- CH3OH(ads) on Ru(0001) precovered with cyclopentadienyl (Cp) groups at 1.9 per nm², 1.59 nm² surface supercell: optB88-vdW//rev-vdW-DF2 (remark: the same calculation in rev-vdW-DF2 missed its lab check on clean surfaces) adsorption energy (negative if bound) -0.62 eV
- nitrided SiO2 on Si(001), Si dangling bond (backed by three Si, a centre of the Pb family) near the interface, 1.0 Å into the Si from interface 1: r2SCAN (remark: one site in one model; shallow levels aren't counted) stable charge across the gap of Si 0.00 e
- the reaction CH3C(CH3)N* → CH3C(CH2)N* + H* on Si-terminated Mo3Si(110): harmonic transition-state theory on r²SCAN+rVV10//rev-vdW-DF2 (remark: the same calculation in rev-vdW-DF2 missed its lab check on barriers) log10 of the forward rate constant in s⁻¹ (200 °C) 2.0, log10 of the forward rate constant in s⁻¹ (300 °C) 3.7, log10 of the forward rate constant in s⁻¹ (400 °C) 4.9, log10 of the backward rate constant in s⁻¹ (300 °C, per site at unit coverages) 6.3
- cuprite (cuprous oxide), Si incorporated on the O sublattice (Si_O): HSE06 highest stable charge 1 e, lowest stable charge -2 e
- (2×1)-reconstructed Ge(100) surface with each dimer capped by one OH and one H and all OH on the same side of the row, band of the rock of CH3 bonded to C (mixed with the rock of CH2 bonded to C and N; the 3rd highest in wavenumber of 3 such; one mode per cell) at the reacting site after the step O-H* + Hf(NEtMe)4 → O-Hf(NEtMe)3* + HNEtMe, 1.3 nm² supercell: PBEsol (remark: not checked against measurements; the product may have lower forms) infrared intensity (per cell, field normal to the surface) 0.0 km/mol
- 4H-SiC (P63mc) with Sb on 0.781% of the Si sites (3.8×10²⁰ cm⁻³), periodic array of neutral dopants, site beside 4 C (hexagonal), at the undoped r2SCAN lattice, site symmetry 3m, no spin-orbit coupling: LAK on r²SCAN geometries (remark: not checked against measurements; another form is close in energy, and other methods may prefer it) Fermi level above the conduction band edge 0.205 eV
- free-standing Al2O3(-201) (θ parent phase, C2/m, thickness of 2 cation layers), indexed with a = 11.8 Å, b = 2.9 Å, c = 5.6 Å, no adsorbates: LDA on r²SCAN+rVV10 geometries (remark: not checked against measurements) energy of the crystal that it was cut from relative to the bulk α (corundum, R-3c) phase 127.8 meV per cation
- oxygen vacancy near the a-HfO2/a-InGaZnO4 interface, within a-InGaZnO4, 4.0 Å beyond interface 1, first shell of 3 Ga: HISS (remark: one site in one model; the glass itself may hold the carrier; includes a wider rearrangement of the stack; not converged with the cell's size; a lower structure may be missing; the same calculation in HSE06 missed its lab check) transition level above valence band of amorphous InGaZnO4 (+2/0) 3.47 eV
- gaseous SbBr3⁺, doublet, cation of: antimony tribromide: ωB97X-D3(BJ) Sb-Br distance (center to ligand) 2.398 Å, Br-Sb-Br angle 108 degrees
- gas-phase reaction HfCpCl3 + cyclo[OSiH2OSiH2OSiH2] → Hf(OSiH2OSiH2OSiH2Cl)CpCl2, second reactant: a molecular model of a siloxane ring of three Si; surface modeled: silica: PBE0-D3(BJ)//ωB97X-D3(BJ) (remark: not checked against measurements) activation enthalpy at 298 K (from separated reactants, singlet path) 48.0 kJ/mol
- In2O3:Y (Ia-3, 6.25% of In sites, [Y] = 1.9×10²¹ cm⁻³), periodic array of neutral dopants, site beside 6 O, at the undoped r2SCAN lattice, site symmetry 2: r2SCAN (remark: not checked against measurements; another form is close in energy, and other methods may prefer it) mean nearest-neighbor distance of Y 2.251 Å, shortest nearest-neighbor distance of Y 2.200 Å, longest nearest-neighbor distance of Y 2.300 Å, displacement of Y from the lattice site 0.00 Å, mean nearest-neighbor distance of the replaced atom in the undoped host 2.189 Å, mean linear lattice strain if the cell were freed 0.298 %
- an isolated pair of neutral He and Na atoms, lowest electronic state found, positive if the Na end is positive: scalar-relativistic r²SCAN dipole moment (1.2 Å apart) -2.75 D, dipole moment (1.3 Å apart) -2.82 D, dipole moment (1.4 Å apart) -2.85 D, dipole moment (1.5 Å apart) -2.84 D, dipole moment (1.6 Å apart) -2.79 D, dipole moment (1.8 Å apart) -2.60 D
- Al-terminated P63/mmc Al3Ir(0001) with a flat, clean surface, cut with its top layer 1.32 Å above the next (Al/Ir) layer, primitive surface cell: PBEsol + Boltzmann transport (remark: the same calculation in r2SCAN missed its lab check on pure metals) diffuseness 1 - p of electron scattering (share of drift momentum lost, 0 if specular) 0.003, added resistivity times thickness per surface of a thick film 0.20 μΩ cm nm, diffuseness 1 - p of electron scattering (share of drift momentum lost, 0 if specular) (before relaxation) 0.005, added resistivity times thickness per surface of a thick film (if it were fully diffuse) 68.47 μΩ cm nm
- reaction Ni(tmeda)Cl* → NiCl* + tmeda* on Ni-terminated δ-Ni2Si(100) (axes b < a < c), tmeda: tetramethylethylenediamine: harmonic transition-state theory on r²SCAN+rVV10//rev-vdW-DF2 (remark: the same calculation in rev-vdW-DF2 missed its lab check on barriers; the barrier may be far too high, as the path may not begin at the reactant's lowest pose) log10 of the forward rate constant in s⁻¹ (200 °C) 7.3, log10 of the forward rate constant in s⁻¹ (300 °C) 8.3, log10 of the forward rate constant in s⁻¹ (400 °C) 9.0, log10 of the backward rate constant in s⁻¹ (300 °C, per site at unit coverages) 4.4
- H-covered InN(0001)-2×2 with N adatoms, reaction H* + H* → H2(g) (recombinative desorption) at an adatom and the nearest rest atom (N-H and In-H), 1.30 nm² cell: HSE06-D3(BJ)//r²SCAN+rVV10 (remark: r2SCAN+rVV10 missed its lab check on barriers) activation barrier 2.96 eV, reverse barrier (from the adsorbed products) 0.25 eV
- amorphous In-Zn oxide (In:Zn = 1:2), O atom (neighbours Zn at 1.91 Å (which has 4 O), Zn at 1.95 Å (3 O), Zn at 1.97 Å (4 O), Zn at 2.11 Å (4 O); 2.5 Å from the defect) at an O vacancy holding two H (charge +1; as two H on metals; the missing O was bonded to 1 In and 3 Zn; nearest metals Zn at 1.7 Å, In at 1.9 Å, Zn at 2.2 Å, Zn at 2.7 Å and In at 3.2 Å): HSE06 on r²SCAN geometries (remark: a learned potential made the glass; this form is never the stable one in HSE06) net s spin on the atom (in its PAW sphere) 0.003 electrons, net p spin on the atom (in its PAW sphere) 0.078 electrons